crystal & system & theory & remark & oxygen-17 quadrupolar coupling C_Q [MHz] \\
\hline
amorphous InGaZnO4 of low density (5.53 g/cm³) & O atom (bonded to 1 In and 2 Ga at 1.85 to 2.19 Å), defect-free, quenched sample 5 & LAK on r2SCAN geometries & such values missed their lab check; a learned potential made the glass & 4.80 \\